Computed values

compound & symmetry & method & atomic volume [A^3/atom] \\
\hline
Pb2Sc9N6S2 & P-3m1, #164 & r²SCAN & 14.9 \\
Bi2Mg8O11 & P-1, #2 & r2SCAN+U & 11.2 \\
Ti2V2O9 & C2/m, #12 & r²SCAN & 12.5 \\
CaY8PtTe8 & R-3, #148 & r2SCAN+rVV10 & 29.2 \\